Computed values

DD-PBE0 on HSE06 geometries run on bixbyite indium(III) oxide [Ia-3], nearest-neighbor Ge_{In}–F_{i} pair, charge +1, spin 1/2, on the In site with 6 O at a mean 2.18 Å, about C1 symmetry, nucleus: In with 6 O at 2.10 to 2.37 Å, 2.37 Å from the atom with the most spin (remark: a lower, rearranged state exists; the isotropic part lacks core polarization) finished: A_iso(¹¹⁵In) = -34.7 MHz, anisotropic ¹¹⁵In hyperfine interaction constant b (A∥ = a + 2b) = -1.53 MHz
r2SCAN on HSE06 geometries run on IGZO (InGaZnO4) [P2/m], nearest-neighbor Al_{Ga}–F_{i} pair, Ga and Zn ordered in rows, charge 0, spin 1/2, about C1 symmetry, nucleus: In with 6 O at 2.14 to 2.25 Å, 4.94 Å from the atom with the most spin (remark: the isotropic part lacks core polarization) finished: A_iso(¹¹⁵In) = -7.87 MHz, anisotropic ¹¹⁵In hyperfine interaction constant b (A∥ = a + 2b) = 0.28 MHz